HSE12 predicts that Sc₃As₂S (P3̄m1) has a bulk modulus of 97 GPa.